First-principles data

We ran DFT (LDA) on a (001) slab of tetragonal barium orthogermanate (Ba₂GeO₄) (I4/mmm) (t_film = 12.9 Å) and found that its computed minimum direct band gap is 2.394 eV.

When a (110) slab of tetragonal Ag1 Au1 Ta1 (P4/nmm) (t_film = 8.1 Å) is calculated with r2SCAN+SOC, the N(E) within ~0.2 eV of EF is 0.650 states/eV per atom.